DFT results

r²SCAN+SOC predicts that neutral Au on the Al site in hexagonal V₄AuAlC₂ (space group P6̄m2) (supercell of 32 atoms) has a density of states within about 0.4 eV of the Fermi level of 0.553 states/eV per atom.
DFT-PBEsol gives In6CP2 (space group P-1) a density of states within about 0.4 eV of the Fermi level of 0.303 states/eV per atom.
DFT-r2SCAN gives a Bi atom occupying an Al lattice site (site 2 of 2) in D022 titanium trialuminide (on 1 of 27 sublattice sites) a density of states within about 0.4 eV of the Fermi level of 0.372 states/eV per atom.
DFT-HSE06 predicts that a neutral Fe vacancy in TaFeAs (space group Pnma) (24-atom cell) has a density of states within about 0.4 eV of the Fermi level of 0.341 states/eV per atom.
MS-B86bl gives Be substituting for Sn in IrSn2 (space group Fm-3m) (3.12% Be) a density of states within about 0.4 eV of the Fermi level of 0.467 states/eV per atom.
r²SCAN+rVV10 predicts that a Ni atom occupying a Co lattice site (site 3 of 3) in orthorhombic RuCo₅Al₆ (space group Cmmm) (10% Ni substitution) has a density of states within about 0.4 eV of the Fermi level of 0.333 states/eV per atom.
r²SCAN-L gives orthorhombic Ti₂WMoS₈ (space group Pmm2) a density of states within about 0.4 eV of the Fermi level of 0.537 states/eV per atom.
r²SCAN+SOC predicts that monoclinic PdPt₂₃Te₁₂ (space group Cm) has a density of states within about 0.4 eV of the Fermi level of 0.446 states/eV per atom.
optB88-vdW predicts that a neutral Ru monovacancy in tetragonal RuPtNi₂Al₄ (space group P4mm) (supercell of 32 atoms) has a density of states within about 0.4 eV of the Fermi level of 0.409 states/eV per atom.
vdW-DF-cx gives orthorhombic NbIr (space group Pmma) a density of states within about 0.4 eV of the Fermi level of 0.862 states/eV per atom.
r²SCAN+SOC predicts that a W atom occupying a Sc lattice site in CrB-type scandium monosilicide (space group Cmcm) (on 1 of 14 sublattice sites) has a density of states within about 0.4 eV of the Fermi level of 0.480 states/eV per atom.
HISS gives a neutral S vacancy (site 6 of 8) in a sheet of SnTiNb2S8 (36-atom cell) a density of states within about 0.4 eV of the Fermi level of 0.140 states/eV per atom.
DFT-r2SCAN predicts that a neutral Pt-on-Au antisite (site 5 of 5) in PtAu15 (space group P-6m2) (32-atom cell) has a density of states within about 0.4 eV of the Fermi level of 0.324 states/eV per atom.
r²SCAN+D3(BJ)-ATM gives orthorhombic TiIrSi (space group Pnma) (remark: doubtful: the average over energy may be far from the value at the Fermi level itself, and can even change the other way) a density of states within about 0.4 eV of the Fermi level of 0.604 states/eV per atom.
DFT-PBEsol gives a Ni atom occupying a Rh lattice site in cubic RuRhAl₂ (space group Fm3̄m) (on 1 of 8 sublattice sites) (remark: doubtful) a density of states within about 0.4 eV of the Fermi level of 0.350 states/eV per atom.
DFT-r2SCAN predicts that a Hf atom occupying an In lattice site in A15 Nb₃In (on 1 of 8 sublattice sites) has a density of states within about 0.4 eV of the Fermi level of 1.134 states/eV per atom.
r²SCAN+D4 predicts that a neutral Sr monovacancy in cubic Sr₃AlO (space group Pm3̄m) (supercell of 40 atoms) has a density of states within about 0.4 eV of the Fermi level of 0.693 states/eV per atom.
DFT (LDA) predicts that hexagonal Sc₃GeN₂ (space group P6₃/mmc) has a density of states within about 0.4 eV of the Fermi level of 0.228 states/eV per atom.
DFT-PBEsol predicts that a neutral Ga monovacancy in L21 TiFe₂Ga (supercell of 32 atoms) has a density of states within about 0.4 eV of the Fermi level of 0.807 states/eV per atom, a spin polarisation near the Fermi level of -55.31 %, a net spin moment of the cell of 10.48 μB and a largest spin moment on one atom of 1.420 μB.
rev-vdW-DF2 gives a neutral N interstitial defect in hexagonal VWRh₆ (space group P6̄m2) (supercell of 24 atoms) a density of states within about 0.4 eV of the Fermi level of 0.743 states/eV per atom.
r²SCAN+SOC gives a neutral B interstitial defect in monoclinic Hf₄Zr₃N₈ (space group C2/m) (supercell of 30 atoms) a density of states within about 0.4 eV of the Fermi level of 0.251 states/eV per atom.
DFT (LDA) predicts that an Al atom occupying a Mg lattice site (next to 8 Au and 6 Mg) in tetragonal Mg₄YAu₅ (space group P4/mmm) (on 1 of 16 sublattice sites) has a density of states within about 0.4 eV of the Fermi level of 0.384 states/eV per atom.
DFT-PBEsol predicts that an In atom occupying a Mo lattice site (site 2 of 2) in rhombohedral Mo₂Si₅C₇ (space group R3m) (25% In substitution) has a density of states within about 0.4 eV of the Fermi level of 0.220 states/eV per atom.
PBEsol+SOC gives a neutral Cr monovacancy in tetragonal CrCuAl₂ (space group P4/mmm) (supercell of 32 atoms) a density of states within about 0.4 eV of the Fermi level of 0.540 states/eV per atom, a net spin moment of the cell of 11.2 μB, a largest spin moment on one atom of 2.056 μB and a largest orbital moment on one atom, in size of 0.012 μB.